{"compound": "bare (111) face of copper", "system": "tricarbonyl(2,3-dimethylbutadiene)ruthenium adsorbed on a full inhibitor layer of acetic acid (bound by AcOH → C2H3O2* + ½ H2; 6.7 per nm²), less one molecule per cell,, 1.48 nm² of surface per supercell", "method": "transition-state theory on optB88-vdW//r2SCAN+rVV10", "remark": "not checked against measurements; the inhibitors move aside, over an unknown barrier; with estimated vibrations", "log10 of the molecular desorption rate constant in s⁻¹ at 150 °C": 10.4, "log10 of the molecular desorption rate constant in s⁻¹ at 250 °C": 12.0, "log10 of the molecular desorption rate constant in s⁻¹ at 350 °C": 13.0}
{"compound": "amorphous Al2O3 with 7.2×10¹⁴ OH/cm²", "system": "MoO2Cl2 adsorbed on a full inhibitor layer of benzotriazole (bound by benzotriazole + OH* → C6H4N3* + H2O; 3.6 per nm²), 1.11 nm² of surface per supercell", "method": "transition-state theory on ωB97M-V//r2SCAN+rVV10", "remark": "not checked against measurements; one patch of a glass that a learned potential made; the slab has a lower form; with estimated vibrations", "log10 of the molecular desorption rate constant in s⁻¹ at 250 °C": 12.5}